## cubic KBH4 [F-43m], (110) surface, 11.9 Å film
HSE06+D3(BJ) results
electron affinity: 1.01 eV